First-principles data

PET-OMat-S (machine-learned potential) run on Ca2AgSi3 [Fmmm], As_Si (site 2 of 2), 1/12 substitution finished: ΔE_sub = -0.07 eV
r²SCAN+SOC run on PdIn2(010) surface [Fddd], slab thickness = 9.8 Å finished: N(E) within ~0.2 eV of EF = 0.355 states/eV per atom
r²SCAN+SOC run on ScSeS(100) surface [P-1], slab thickness = 3.7 Å (remark: doubtful: it includes the strain energy of another functional's geometry) finished: surface formation energy = 0.58 J/m2
HSE06 hybrid DFT run on KVS2O8 [R-3], O_i[0], 36-atom supercell, elemental reference states (remark: doubtful: it includes the strain energy of another functional's geometry) finished: formation energy E_f = 1.80 eV